{"formula": "gas-phase dissociative ionization e⁻ + nacnac → CH3NC(CH3)CHC(CH3)N⁺ (rearranged) + CH3 + 2 e⁻", "case": "parent molecule: the neutral radical of the N,N'-dimethyl-2,4-pentanediiminato ligand", "xc": "r2SCAN-D4//ωB97X-D3(BJ)", "remark": "not checked against measurements", "thermochemical threshold energy at 0 K [eV]": 8.30}
{"formula": "the gas-phase dissociative electron attachment e⁻ + Hf(CH2Ph)Cl3 → HfCl3 + CH2Ph⁻", "xc": "r2SCAN-D4//ωB97X-D3(BJ)", "remark": "not checked against measurements", "thermochemical threshold energy at 0 K [eV]": 2.01}
{"formula": "electron-impact ion-pair formation from gas-phase GeCl2I2 giving GeCl2I⁺ and I⁻", "xc": "r2SCAN-D4//ωB97X-D3(BJ)", "remark": "not checked against measurements", "thermochemical threshold energy at 0 K [eV]": 7.56}
{"formula": "gas-phase DEA channel GaH(NH2)2 + e⁻ → GaH(NH2) + NH2⁻", "xc": "ωB97M-V//ωB97X-D3(BJ)", "remark": "not checked against measurements", "thermochemical threshold energy at 0 K [eV]": 3.20}
{"formula": "dissociative electron attachment to gas-phase Be(OH)2 producing Be(OH)⁻ and OH", "xc": "ωB97M-V//ωB97X-D3(BJ)", "remark": "not checked against measurements", "thermochemical threshold energy at 0 K [eV]": 5.10}
{"formula": "the gas-phase dissociative electron attachment e⁻ + HfCl2(NEt2) → HfCl2 + NEt2⁻", "xc": "ωB97M-V//ωB97X-D3(BJ)", "remark": "not checked against measurements", "thermochemical threshold energy at 0 K [eV]": 3.26}
{"formula": "dissociative electron ionisation of an isolated AsF3 molecule giving neutral AsF2, F⁺ and 2 outgoing electrons", "xc": "CCSD(T)//ωB97X-D3(BJ)", "remark": "not checked against measurements", "thermochemical threshold energy at 0 K [eV]": 22.36}
{"formula": "dissociative electron capture by gaseous In(O)H to give InO⁻ and atomic hydrogen", "xc": "B2GP-PLYP-D3(BJ)//ωB97X-D3(BJ)", "remark": "not checked against measurements", "thermochemical threshold energy at 0 K [eV]": 0.11}
{"formula": "gas-phase dissociative ionization e⁻ + ZnCl(Me-amd) → Zn(Me-amd) + Cl⁺ + 2 e⁻", "case": "Me-amd: N,N'-dimethylacetamidinato", "xc": "B2GP-PLYP-D3(BJ)//ωB97X-D3(BJ)", "remark": "not checked against measurements", "thermochemical threshold energy at 0 K [eV]": 17.51}
{"formula": "Sb⁻ formation from gaseous Sb(CF3) by electron attachment with loss of neutral CF3", "xc": "CCSD(T)//ωB97X-D3(BJ)", "remark": "not checked against measurements", "thermochemical threshold energy at 0 K [eV]": 0.99}
{"formula": "gas-phase dissociative electron attachment e⁻ + SiF(NMe2)3 → Si(NMe2)3⁻ + F", "xc": "PBE0-D3(BJ)//ωB97X-D3(BJ)", "remark": "not checked against measurements", "thermochemical threshold energy at 0 K [eV]": 5.85}
{"formula": "gas-phase dissociative electron attachment e⁻ + AlMe2(SMe) → AlMe2⁻ + SMe", "xc": "r2SCAN-D4//ωB97X-D3(BJ)", "remark": "not checked against measurements", "thermochemical threshold energy at 0 K [eV]": 3.06}
{"formula": "the gas-phase dissociative electron attachment e⁻ + n-C5H12 → CH3CH2CHCH2CH3⁻ + H", "case": "parent molecule: pentane", "xc": "ωB97M-V//ωB97X-D3(BJ)", "remark": "not checked against measurements", "thermochemical threshold energy at 0 K [eV]": 4.23}
{"formula": "Rh⁺ + Cl⁻ ion-pair channel in gas-phase electron–RhCl collisions", "xc": "r2SCAN-D4//ωB97X-D3(BJ)", "remark": "not checked against measurements; an atom's spin-orbit lowering may be too small", "thermochemical threshold energy at 0 K [eV]": 7.71}
{"formula": "the gas-phase dissociative electron attachment e⁻ + Sn(CF3) → Sn + CF3⁻", "xc": "ωB97M-V//ωB97X-D3(BJ)", "remark": "not checked against measurements; an atom's spin-orbit lowering may be too small", "thermochemical threshold energy at 0 K [eV]": 0.53}
{"formula": "the gas-phase dissociative electron attachment e⁻ + Sc(SiMe3)Cl2 → Sc(SiMe3)Cl + Cl⁻", "xc": "PBE0-D3(BJ)//ωB97X-D3(BJ)", "remark": "not checked against measurements", "thermochemical threshold energy at 0 K [eV]": 1.67}